DFT-HSE06 run on substitutional fluorine impurity (F_O) in low-density (5.24 g cm⁻³) amorphous InGaZnO4, O site, original bond lengths 1.87 Å (Ga), 2.11 Å (In), 2.15 Å (In) (remark: a learned potential made the glass; not checked against measurements; one site in one model; one of its charges may have a lower form; it settled at another place or with other bonds; in a larger cell the conduction band may take its electrons) finished: (+/-) thermodynamic transition level below the conduction band edge = -0.73 eV
PBEsol ΔSCF on r²SCAN+rVV10 geometries run on bare hexagonal La2O3(0001), C atom (bonded to 3 H and C; one of 2 alike) of intact adsorbed acetylacetone (enol), coverage 0.83 per nm² (remark: not checked against measurements; at best metastable, as a reacted form is lower; a little less sure, as it converged slowly) finished: core-level C 1s binding-energy shift relative to C bonded to 3 H and C in gaseous Hacac, a mean over 2 such atoms = -1.60 eV
optB88-vdW//rev-vdW-DF2 run on PF3-precovered (3.0 nm⁻²) Al/Rh-terminated RhAl(110) with AlH3(N(CH3)3) adsorbed, slab cell with a surface area of 1.01 nm² (remark: the same calculation in rev-vdW-DF2 missed its lab check on clean surfaces) finished: adsorbate binding energy (negative = attractive) = -2.95 eV
DFT-r2SCAN run on amorphous Ga-Zn mixed oxide with a molar Ga-to-Zn ratio of 1:5, Ga atom (bonded to 5 O; 3.94 Å from the defect) at interstitial H (charge -1; as a hydroxyl; nearest metals Zn at 2.5 Å, Zn at 2.5 Å, Zn at 3.3 Å, Zn at 3.4 Å and Zn at 3.6 Å) (remark: not checked against measurements; a learned potential made the glass; it may ionize in a larger cell; metals trap two of the electrons, and in HSE06 such forms are almost never as stable as charge +1; without the cell's charged background, about 0.2 eV higher per unit of positive charge; with the core hole its sign may differ) finished: Ga 1s binding energy shift without final-state effects, relative to the Ga average in the defect-free film = 0.12 eV, change in the atom's initial-state Ga 1s binding energy on introducing the defect = -0.03 eV
RPBE on r²SCAN geometries run on tantalum nitride Ta4N5 in I4/m, No. 87, interstitial Na (Na_i) diffusion (remark: not checked against measurements; a lower path may be missing) finished: migration energy along [001] = 5.22 eV, upper bound on the 3D migration barrier = 5.33 eV, formation energy of the highest transition state for Na migration, referenced to bulk Na = 6.16 eV
transition-state theory on rev-vdW-DF2//r²SCAN+rVV10 run on H-terminated Si(100)-(2×1) with one H per dimer atom, reaction Si-H* + PO(OMe)3 → Si-PO(OMe)2* + MeOH (ligand exchange on a hydrogen-ended surface), A_cell = 1.18 nm² (remark: not checked against measurements) finished: log10 k for the surface reaction of the adsorbed reactant (k in s⁻¹, 100 °C) = -21.2, log10 k for the surface reaction of the adsorbed reactant (k in s⁻¹, 200 °C) = -14.0, log10 k for the surface reaction of the adsorbed reactant (k in s⁻¹, 300 °C) = -9.4, log10 k for the surface reaction of the adsorbed reactant (k in s⁻¹, 400 °C) = -6.1
G0W0@ωB97X-D3(BJ)//ωB97X-D3(BJ) run on gaseous HfCl2Br2, name: dibromodichlorohafnium (remark: not checked against measurements) finished: negative of the energy of occupied level 1 relative to vacuum, counted from the highest, degenerate levels grouped = 11.3 eV, negative of the energy of occupied level 2 relative to vacuum, counted from the highest, degenerate levels grouped = 11.5 eV, negative of the energy of occupied level 3 relative to vacuum, counted from the highest, degenerate levels grouped = 12.0 eV, negative of the energy of occupied level 4 relative to vacuum, counted from the highest, degenerate levels grouped = 12.4 eV, negative of the energy of occupied level 5 relative to vacuum, counted from the highest, degenerate levels grouped = 12.4 eV, negative of the energy of occupied level 6 relative to vacuum, counted from the highest, degenerate levels grouped = 12.8 eV
DFT-r2SCAN run on Ni interstitial in a-SiBCN with 8% H, +1 charge state, Fermi level at the middle of the gap, averaged over supercells using the most stable site in each (remark: not checked against measurements; the glass is a bond-switching model; the guest binds to a flaw of the glass in some cells; charge or spin leaves the guest in some cells; the glass settled further in some cells) finished: incorporation energy with respect to bulk Ni = 0.67 eV, insertion energy relative to an isolated Ni atom = -3.92 eV
rev-vdW-DF2 run on WO on Si-terminated tetragonal WSi2(112) with 16.9 preadsorbed Si atoms/nm², slab cell with a surface area of 1.24 nm² (remark: this method missed its lab check on clean surfaces; the surface itself rearranges; the layer rearranges into a lower form than its reference) finished: formation energy referenced to solid W and gas-phase H2O and H2 = -0.07 eV, E_ads − E_ads(clean surface), positive if weaker = 0.34 eV
rev-vdW-DF2 run on reaction 5 Ti(N(CH3)2)4(g) + 3/2 Si3H8(g) → Ti5Si3(s) + 20 CH3NCH2(g) + 13 H2(g) + 3/2 SiH4(g) (remark: this method missed its lab check, putting depositions too far uphill) finished: ΔE_elec of reaction = 26.05 eV, reaction free energy at 200 °C with each gas at 1 bar = 4.37 eV, reaction free energy at 300 °C with each gas at 1 bar = 0.59 eV, reaction free energy at 400 °C with each gas at 1 bar = -3.22 eV
DD-PBE0 on HSE06 geometries run on cubic diamond (C), S-S pair (S_C–S_C), charge +1, spin 1/2, about C2h symmetry, nucleus: S with 3 C at 1.67 to 1.73 Å and 1 S at 1.70 Å, part of the defect and with the most spin, mean of 2 alike finished: ³³S quadrupolar coupling constant C_Q = 11.2 MHz, site spin magnetisation (Voronoi-cell integration) = 0.208 electrons
optB88-vdW//rev-vdW-DF2 run on Al(N(CH3)2)2(Me-amd) adsorbed on Al-terminated Ni2Al3(10-11), Me-amd: N,N'-dimethylacetamidinate (remark: the same calculation in rev-vdW-DF2 missed its lab check on binding energies) finished: ΔG of adsorption at 200 °C and a pressure of 10 Pa, harmonic adsorbate model = -1.47 eV, ΔG of adsorption at 300 °C and a pressure of 10 Pa, harmonic adsorbate model = -1.08 eV, ΔG of adsorption at 400 °C and a pressure of 10 Pa, harmonic adsorbate model = -0.69 eV
ωB97X-D3(BJ) run on gas-phase ligand exchange between RuOF4 and SiCl4 to form RuOClF3 and SiCl3F finished: length of the first reactant's ruthenium–fluorine bond undergoing reaction = 1.83 Å, Mayer's bond order for the reacting ruthenium-fluorine bond in the first-listed reactant = 0.83, q_Hirshfeld(Ru) in the first reactant = 1.00 e, internuclear distance of the reacting Si–Cl bond in the second reactant = 2.02 Å, MBO(Si–Cl) for the reacting bond in the second reactant = 1.25, net atomic charge of Si in the second reactant from Hirshfeld analysis = 0.34 e
PW6B95-D3(BJ)//ωB97X-D3(BJ) run on the reactant complex of the gas-phase insertion AlH(CH3)2 + SiHCl → AlH(SiHClCH3)(CH3), singlet (remark: not checked against measurements) finished: H_rel (298 K, separated reactants as zero) = -170.5 kJ/mol
DD-PBE0 on HSE06 geometries run on rutile TiO2, Co-for-Ti substitution (Co_Ti), charge -1, spin 2, about D2h symmetry, nucleus: O with 3 Ti at 1.94 to 1.99 Å, 4.5 Å from the atom with the most spin, mean of 2 alike (remark: the ground state is unsure; the sign means little, as η is near 1) finished: eQV_zz/h at the ¹⁷O nucleus = 1.49 MHz
DFT-PBEsol run on β-Si3N4(10-10) with 4.5 NH2 and 4.5 NH per nm², band of the symmetric N-H stretch of hydrogen-bonded NH2 bonded to Si (one mode per cell) at the reacting site after the step N-H* + HfCl4 → N-HfCl3* + HCl, 1.3 nm² cell (remark: the product may have lower forms) finished: average length of the bonds undergoing the stretching vibration = 1.028 Å
r²SCAN+rVV10//rev-vdW-DF2 run on sublimation 1/2 Al2(C11H23NO3)2(Me)2(s) → AlC12H26NO3(g) (C11H23NO3 has SMILES COCCN(CC(C)(C)[O-])CC(C)(C)[O-]), molecular solid, space group: P-1, formula units per primitive cell: 1 (remark: the same calculation in rev-vdW-DF2 missed its lab check on differences between like compounds) finished: electronic energy change on sublimation (no vibrational terms) = 202.7 kJ/mol, Δ_subH at 298 K = 195.8 kJ/mol
r²SCAN+rVV10 run on WSSe bilayer on the AbA BcB-to-AbA CaC sliding path, upper layer Se-W-S and lower layer S-W-Se (bottom to top), at 1 GPa vertical pressure, sites listed from the bottom up, capitals for anions (remark: not checked against measurements) finished: ideal interlayer shear strength = 537 MPa, second-order 2D elastic constant C11 of a single sheet = 145.4 N/m, second-order 2D elastic constant C12 of a single sheet = 30.0 N/m
LAK on r²SCAN geometries run on amorphous In-Ga mixed oxide with a molar In-to-Ga ratio of 1:2, O atom (bonded to 1 In and 2 Ga; 2.84 Å from the defect) at an O vacancy holding one H (charge +1; as H on metal; the missing O was bonded to 1 In and 2 Ga; nearest metals Ga at 1.7 Å, In at 2.0 Å, Ga at 2.6 Å, Ga at 3.3 Å and In at 3.4 Å) (remark: such values missed their lab check; a learned potential made the glass) finished: C_Q (e²qQ/h) of ¹⁷O = 4.96 MHz
DFT-r2SCAN run on amorphous In-Zn oxide (In:Zn = 5:1), In atom (with a share of the trapped electrons; neighbours O at 2.11, 2.11, 2.14 and 2.18 Å; nearest metal Zn at 2.91 Å; 4.38 Å from the defect) at interstitial H (charge -1; as a hydroxyl; nearest metals Zn at 2.5 Å, Zn at 2.7 Å, In at 2.8 Å, In at 2.8 Å and In at 2.9 Å) (remark: a learned potential made the glass; it may ionize in a larger cell; metals trap two of the electrons, and in HSE06 such forms are almost never as stable as charge +1) finished: sphere-projected s population difference for the same atom (defective minus defect-free) = 0.10
RPBE run on (10-13)[1-210] symmetric tilt boundary in hexagonal close-packed Ru, loaded in tension along the interface normal at 0 K, lateral lattice parameters held fixed, 44-site bicrystal, 2.7 Å narrowest in-plane repeat, 13 Å between GBs (remark: not checked against measurements; too small to tell from the scatter between runs) finished: σ_ideal/σ_ideal,bulk − 1, bulk pulled the same way in its primitive cell = -5.2 %
DFT-r2SCAN run on ruthenium silicide RuSi in Pm-3m, No. 221, Ga-for-Ru substitution (Ga_Ru) (remark: not checked against measurements; may not be converged with the cell's size) finished: solution energy of Ga relative to bulk Ga and bulk Ru = 4.21 eV
r²SCAN with semicore states run on amorphous In-Ga mixed oxide with a molar In-to-Ga ratio of 3:1, O atom (bonded to 3 In and 1 Ga at 1.86 to 2.33 Å), quenched structure 7, no defects (remark: such values missed their lab check; a learned potential made the glass) finished: C_Q (e²qQ/h) of ¹⁷O = -2.15 MHz
DD-PBE0 on HSE06 geometries run on monoclinic HfO2 in P21/c, No. 14, Zr-vacancy pair (Zr_Hf–V_O), charge +1, spin 1/2, on the O site with 3 Hf at a mean 2.08 Å, about C1 symmetry, nucleus: Hf with 6 O at 2.03 to 2.16 Å, 4.1 Å from the atom with the most spin (remark: the isotropic part lacks core polarization) finished: Hf-177 isotropic HFCC = 92.7 MHz, dipolar ¹⁷⁷Hf hyperfine coupling constant T (A∥ = a_iso + 2T) = 8.24 MHz
PBEsol ΔSCF on r²SCAN+rVV10 geometries run on bare rutile SnO2(110), surface O atom (bonded to H and 2 Sn; level with the adsorbate-free surface's top heavy atom) beside reacted HCOOH (split into CHO2 (on Sn) and H (on O)), coverage 0.78 per nm² (remark: its lab check passed, but had no case like this; other products may be lower) finished: O 1s BE (vs. E_vac of the adsorbate-free surface, one-point calibration to experiment) = 538.56 eV, O 1s BE shift from the substrate signal = 1.73 eV
DFT-r2SCAN run on iridium silicide IrSi in Pnma, No. 62, interstitial I (I_i) diffusion, at rest I takes a site of Si and pushes that atom out, at the highest saddle for diffusion within the (100) plane, I next to 2 Ir and 5 Si, host Ir/Si displaced off the lattice sites finished: nearest I–Ir separation = 2.42 Å, nearest I–Si separation = 2.49 Å, distance from I to the nearest ideal Si lattice site (vacant) = 1.14 Å, off-centre distance of I from the nearest Ir vacancy site = 1.3 Å
a mean-field microkinetic model on RPBE//rev-vdW-DF2 (worse than guessing on published processes) run on Ir-on-Ir(111) thermal ALD (pulse order: Ir(Me-amd)(CO)2, O2, NH3), doses: 10 Pa for 2 s then 100 Pa for 10 s then 100 Pa for 10 s, with 5 s purges, Me-amd: N,N'-dimethylacetamidinate (remark: this model missed its lab check; the model has no sink for the precursor's carbon, so any that stays limits growth; etching; that may be false, as this functional puts deposition too far uphill; not yet steady; etching may be this functional's error) finished: net number of Ir atoms deposited per unit area per cycle at 200 °C = -260 atoms/nm²
PBEsol on HSE06 geometries run on 4H-SiC in P63mc, F on C's site next to Ga on Si's site, 4H polytype, charge +1, spin 1/2, on the hexagonal site of Si and the quasi-cubic site of C, about C1 symmetry, nucleus: C with 4 Si at 1.88 to 1.89 Å, 4.59 Å from the atom with the most spin (remark: this charge is never the stable one) finished: A_iso(¹³C) = 15.8 MHz, ¹³C anisotropic hyperfine parameter b (A∥ = a + 2b) = 1.33 MHz, site spin magnetisation (Voronoi-cell integration) = 0.015 electrons
PBEsol on HSE06 geometries run on wurtzite AlN in P63mc, Mn on Al's site, charge -1, spin 5/2, about C3v symmetry, nucleus: N with 4 Al at 1.89 to 1.90 Å, 3.09 Å from the atom with the most spin finished: isotropic hyperfine parameter A_iso of ¹⁴N = 1.23 MHz, ¹⁴N anisotropic hyperfine constant b (A∥ = a + 2b) = 0.30 MHz, ¹⁴N nuclear quadrupole coupling constant = -0.02 MHz, site spin magnetisation (Voronoi-cell integration) = 0.019 electrons
RPBE//rev-vdW-DF2 run on reaction Me-amd* → CH3NC(CH3)NCH2* + H* on Ni/Si-terminated NiSi(010) (axes b < a < c), Me-amd: N,N'-dimethylacetamidinate (remark: not checked against measurements) finished: reaction energy relative to isolated adsorbed species, without coadsorbate interactions = -0.20 eV
r²SCAN molecular dynamics run on initially clean TiN(100) with 1.4/nm² of its N exchanged for O, recoil ejection of O from the surface, 8.929 eV primary knock-on atom O, 0.14 Å deeper than the outermost atom, 5 O–Ti bonds to the slab, directed along the normal toward vacuum, 0.71 nm² cell, 0 K, one simulation finished: max. O restoring force = 3.72 eV/Å, upward displacement of the O atom at maximum force = 1.96 Å, polar angle of the outgoing velocity as the O comes free = 0 degrees, lateral translational energy of O upon detachment from the surface = 0.00 eV, kinetic energy E_k of the slab as the oxygen atom comes free of the surface = 0.53 eV, maximum substrate atom displacement at the moment of O escape = 0.13 Å
r²SCAN+rVV10 run on a-SiO2 surface at a coverage of 4.1 OH/nm², band of the rock of CH2 bonded to C and N (mixed with the rock of CH3 bonded to C; one mode per cell) at the reacting site after the step O-H* + (O)2Hf(NEtMe)2* → (O)3Hf(NEtMe)* + HNEtMe (earlier: Hf(NEtMe)4 binds at O-H and loses NEtMe as HNEtMe, then the grafted group loses NEtMe as HNEtMe to another O-H), 1.5 nm² per periodic cell (remark: such values missed their lab check in r2SCAN+rVV10; one small patch, and a learned potential made the glass; the product may have lower forms) finished: harmonic wavenumber = 794 cm⁻¹, ω_harm (D in place of H) = 590 cm⁻¹